## gas-phase abstraction Rh(C2H4)2(acac) + OH → Rh(CH3C(O)CHC(CH2)O)(C2H4)2 + H2O, acac: acetylacetonate
transition-state theory with Eckart tunneling on ωB97M-V//ωB97X-D3(BJ) results
remark: not checked against measurements
log10 rate constant (cm3 molecule-1 s-1, 100 °C, high-P limit): -13.1
log10 rate constant (cm3 molecule-1 s-1, 200 °C, high-P limit): -13.0
log10 rate constant (cm3 molecule-1 s-1, 300 °C, high-P limit): -12.9
log10 rate constant (cm3 molecule-1 s-1, 400 °C, high-P limit): -12.8